First-principles data

When sulfur at the Σ19 (116)[1-10] symmetric tilt boundary of body-centered cubic Mo (solute at its minimum-energy site, area per solute 0.61 nm²) is calculated with DFT (r2SCAN), the shortest S-Mo distance from the solute is 2.40 Å, the Bader charge on the S solute atom is -1.15 e and the site volume of the S solute from Voronoi tessellation is 15.0 Å³.